DFT results

1. 1T-titanium(IV) selenide in No. 164, neutral titanium-site vacancy (V(Ti)), 27 atoms/cell: PBE+D3(BJ) electronic density of states near the Fermi level (within about 0.4 eV) 0.427 states/eV per atom
2. ordered Hf0.4Zr0.2Ti0.4N in No. 12, neutral nitrogen-site vacancy (V(N)) (next to 3 Hf, 2 Ti and 1 Zr), 30 atoms/cell: RPBE electronic density of states near the Fermi level (within about 0.4 eV) 0.414 states/eV per atom
3. Li3Mg2 in P3m1, Cd substituting for Li (site 2 of 6), 1 in 24: PBE+D3(BJ) electronic density of states near the Fermi level (within about 0.4 eV) 0.407 states/eV per atom
4. palladium ditelluride in No. 164, substitutional molybdenum impurity at the palladium site (Mo(Pd)), 25% Mo-doped, under -1% (0001) epitaxial strain: PBEsol electronic density of states near the Fermi level (within about 0.4 eV) 0.592 states/eV per atom
5. Al4CuNi in No. 156, substitutional germanium impurity at the aluminum site (Ge(Al)) (next to 3 Ni), substituted fraction x = 1/16: LDA electronic density of states near the Fermi level (within about 0.4 eV) 0.381 states/eV per atom
6. A15 SnTa3, substitutional indium impurity at the tin site (In(Sn)), doped with 25% indium: PBEsol (remark: doubtful) electronic density of states near the Fermi level (within about 0.4 eV) 1.007 states/eV per atom
7. Ga3P2Sb in No. 156, neutral antisite antimony on the phosphorus sublattice (Sb(P)) (site 2 of 2), 24 atoms/cell: PBE electronic density of states near the Fermi level (within about 0.4 eV) 0.052 states/eV per atom
8. ordered In0.5Ga0.5Bi in No. 115: PBE electronic density of states near the Fermi level (within about 0.4 eV) 0.342 states/eV per atom